Calculated properties

formula, symmetry, system, theory, remark, result
Ga2InRhSc4, R-3m, "(10-10) surface, 5.5 Å film", DFT-PBEsol, doubtful: this method may have relaxed the cell to another structure than the given one, vacuum work function 3.33 eV
α-tungsten trioxide, P4/ncc, "Ru dopant on a W site (RuW), 1 in 8", WC, "doubtful: the moment doesn't fit the electron count, so bands are partly filled on this k-mesh", net μ_spin per cell 1.775 μB; highest spin magnetic moment among all atomic sites 0.832 μB
Ti8PbO9, R3m, middle pair, DFT (r2SCAN), -, lattice parameter a 8.914 Å; c 16.95 Å; minimum distance between the two lead atoms 5.147 Å
CoPtO2, R-3m, "Ag dopant on a Pt site (AgPt), 1 in 7", hybrid DFT (HSE06), "doubtful: the average over energy may be far from the value at the Fermi level itself, and can even change the other way", D(E) averaged from about 0.4 eV below to about 0.4 eV above E_F 0.051 states/eV per atom